Computed values

Crystal & Symmetry & Case & Functional & Remark & Conduction band minimum below the vacuum level [eV] \\
\hline
InP4N7 & Pmn21 & (100) surface, ending in InN over P, from the bulk band edges & HSE06 hybrid DFT & - & 1.11 \\
Ca4GeSe5 (110) surface & #79 & outermost layer GeSe, subsurface CaSe, from the bulk band edges & r2SCAN+rVV10 & - & 3.38 \\
Zn2TeS & Cm & (010) surface, ending in Zn2TeS over Zn2TeS, from the bulk band edges & HSE06 hybrid DFT & - & 3.58 \\
cesium phosphide (CsP7) & #57 & (100)-oriented surface, outermost layer P, subsurface 2 P, from the bulk band edges & HSE06 hybrid DFT & - & 2.61 \\
indium tungsten oxide (InWO4) & #65 & (010)-oriented surface, outermost layer O, subsurface InWO2, from the bulk band edges & HSE06 hybrid DFT & - & 4.04 \\
MgB2O4 & C2/c & (40-1) surface, ending in O over BO, from the bulk band edges & r2SCAN meta-GGA & - & 0.15 \\
mercury beryllium telluride (HgBeTe2) & #122 & (102)-oriented surface, outermost layer Te, subsurface Hg2Be2Te2, from the bulk band edges & r2SCAN+rVV10 & - & 3.85 \\
strontium gallium arsenide (SrGa2As2) & #10 & (001)-oriented surface, outermost layer SrGa, subsurface As, from the bulk band edges & HSE06 hybrid DFT & - & 2.61 \\
stephanite (Ag5SbS4) & - & (110)-oriented surface, outermost layer a half-occupied layer of Ag, subsurface a half-occupied layer of S, a half-occupied layer of S, a half-occupied layer of Ag and Ag, from the bulk band edges & HSE06 hybrid DFT & - & 4.59 \\
calcium magnesium tin oxide (CaMgSnO4) & #74 & (110)-oriented surface, outermost layer a half-occupied layer of Ca, subsurface 2 O, from the bulk band edges & HSE06 hybrid DFT & - & 2.25 \\
ordered Hg0.25Cd0.75Te (210) surface & #215 & outermost layer Hg (out of HgCd), subsurface a half-occupied layer of Te, a half-occupied layer of Cd and 2 Te, from the bulk band edges & r2SCAN+rVV10 & - & 4.46 \\
zinc cobalt oxide (Zn4CoO5) & #156 & (11-20)-oriented surface, outermost layer Zn4CoO5, subsurface Zn4CoO5, pattern: 1 of 2 that end so, from the bulk band edges & r2SCAN+U & - & 4.83 \\
praseodymium yttrium sulfide (PrY3S6) & #11 & (001)-oriented surface, outermost layer S, subsurface YS, from the bulk band edges & r2SCAN meta-GGA & 4f levels left out & 3.83 \\
Ag2CO3 (100) surface & #11 & outermost layer 2 O, subsurface 2 Ag, from the bulk band edges & r2SCAN meta-GGA & - & 4.60 \\
indium chromium sulfide (In7Cr9S24) & #8 & (010)-oriented surface, outermost layer In, subsurface 2 S, InCr2S4, 2 S, Cr and CrS, from the bulk band edges & HSE06 hybrid DFT & - & 4.64 \\
K3BS3 & P21/c & (10-1) surface, ending in K over KS, from the bulk band edges & r2SCAN+rVV10 & - & 0.41 \\
calcium bismuth oxide (CaBi2O4) & #166 & (0001)-oriented surface, outermost layer Bi, subsurface O, from the bulk band edges & r2SCAN+rVV10 & - & 2.15 \\
copper manganese chromium oxide (CuMnCrO4) & #74 & (110)-oriented surface, outermost layer MnCrO2, subsurface 2 O, from the bulk band edges & HSE06 hybrid DFT & - & 4.59 \\
CdZnTeSe & Cc & (001) surface, ending in Cd (out of CdZn) over TeSe, from the bulk band edges & HSE06 hybrid DFT & - & 3.76 \\
half-Heusler DyNiBi (111) surface & - & outermost layer Bi, subsurface Ni, from the bulk band edges & HSE06 hybrid DFT & 4f levels left out & 4.44 \\
BaRh2(P2O7)2 (01-1) surface & #2 & outermost layer O (out of RhO), subsurface Rh (out of RhO) and O, from the bulk band edges & HSE06 hybrid DFT & - & 3.60 \\
gamma-MnP4 (110) surface & - & outermost layer P, subsurface P, P, P and MnP2, from the bulk band edges & HSE06 hybrid DFT & - & 4.12 \\
barium palladium oxide (Ba2PdO3) & #71 & (001)-oriented surface, outermost layer O, subsurface Ba, from the bulk band edges & r2SCAN meta-GGA & - & 2.07 \\
RbBa2(N3)5 (10-2) surface & #13 & outermost layer N, subsurface RbN, from the bulk band edges & r2SCAN meta-GGA & - & 1.54 \\
RbMgPO4 (001) surface & #62 & outermost layer O, subsurface Rb, from the bulk band edges & HSE06 hybrid DFT & - & 0.50 \\
magnesium ruthenium hydride (Mg2RuH6) & #225 & (110)-oriented surface, outermost layer a half-occupied layer of H, subsurface Mg2RuH2, from the bulk band edges & HSE06 hybrid DFT & - & 2.56 \\
Ag2SnTeSe2 (110) surface & #36 & outermost layer AgSnTeSe, subsurface Ag, from the bulk band edges & r2SCAN+rVV10 & - & 5.04 \\
ordered Ga1.75Al0.25O3 (001) surface & #2 & outermost layer O, subsurface 2 Ga, O and 2 O, from the bulk band edges & HSE06 hybrid DFT & - & 3.79 \\
Sr2MgRhO6 & I4/m & (110) surface, ending in O over MgRhO2, from the bulk band edges & HSE06 hybrid DFT & - & 5.71 \\
Zr2Ru3Sb2 & R3m & (10-11) surface, ending in half a plane of Sb over Ru, Zr, Ru, Sb and Ru, from the bulk band edges & HSE06 hybrid DFT & - & 2.87 \\
BaCF (111) surface & #12 & outermost layer F, subsurface Ba, from the bulk band edges & HSE06 hybrid DFT & - & 1.00 \\
Ba2Cu(PO4)2 (20-1) surface & #12 & outermost layer Ba, subsurface O, from the bulk band edges & HSE06 hybrid DFT & - & 1.55 \\